BaSrAg2O4 (P4/mmm) | DFT (r2SCAN) | formation energy: -1.6 eV atom⁻¹
dicalcium aluminate (P-3m1) | DFT (r2SCAN) | D_calc: 3.35 g cm⁻³ | crystal binding energy relative to isolated atoms: 5.99 eV atom⁻¹; vs observed: Ca2Al2O5 (orthorhombic, Ima2): density = 3.48 g/cm³ (prepared at 2500 MPa, X-ray density)
TlFeOF2 (P4/mmm), (210) face | r2SCAN+U | surface energy σ: 0.4 J/m²
Tl2GeTe4 (Pnma), (201) face | r2SCAN+rVV10 | surface energy σ: 0.3 J/m²
YOI (Pnma) | r2SCAN+rVV10 | pressure dependence of the mean index of refraction d⟨n⟩/dP: 18.10 10⁻³ per GPa | stress-optical constant C_max: 5.21 per TPa | maximum M2 (longitudinal acoustic mode): 17.20 10⁻¹⁵ s³/kg | highest value of the Brillouin figure n⁷p²/(ρv): 317 10⁻⁹ m² s/kg
TiSiTe (I4/mmm) | the Boltzmann equation for a metal (on r2SCAN's electron-phonon coupling, with PBEsol's spin-orbit correction) | electron mean free path λ at 300 K (r2SCAN, with any SOC correction): 17.5 nm | intrinsic (phonon-limited) resistivity ρe-ph at T = 300 K (r²SCAN plus SOC correction, if any): 26.52 μΩ-cm | r2SCAN square-wire resistivity ρ (w = 8 nm, T = 300 K, any SOC correction included): 40.2 μΩ-cm | Drude relaxation time at 300 K (r2SCAN, with any spin-orbit correction): 24.2 fs | ratio of the resistivity along the least conductive direction to that along the most conductive: 25.76 | phonon-limited resistivity along the most conductive direction at 300 K: 18.03 μΩ-cm
Se8S (P2/c), temperature: 300 | r2SCAN+rVV10 | lattice thermal conductivity along the most conductive direction at 300 K (BTE, r2SCAN): 1.95 W/mK | isotropic average of the lattice thermal conductivity tensor at 300 K without isotopic disorder (phonon Boltzmann equation, r2SCAN meta-GGA): 0.96 W/mK | four-phonon contribution to the total scattering rate of heat-carrying phonons at 300 K (BTE, r2SCAN): 21.1 % | phonon MFP at 50% of cumulative κL at 300 K from the Boltzmann transport equation with r2SCAN: 4.7 nm | κph,a (300 K, r2SCAN BTE): 1.95 W/mK | r2SCAN lattice thermal conductivity κL in the b direction at 300 K from the phonon Boltzmann equation: 0.51 W/mK
TlSnAs2 (R-3m) | DFT (r2SCAN) | formation energy: 0.0 eV atom⁻¹
Ge3Si3As (Pnma) | DFT (r2SCAN) | total magnetic moment per atom: 0.0 μB/atom
K2NaGaH2F4 (I4/mmm) | r2SCAN+rVV10 | formation energy: -2.2 eV atom⁻¹
AgBi2Cu3O7 (P2/m) | DFT (r2SCAN) | D_calc: 8.05 g cm⁻³ | decomposition energy (negative if stable): 97 meV/atom | crystal binding energy relative to isolated atoms: 3.81 eV atom⁻¹ | DOS at the Fermi level: 0.11 per eV per atom
Be4TeO7 (F-43m) | hybrid DFT (HSE06) | computed band-gap energy: 3.5 eV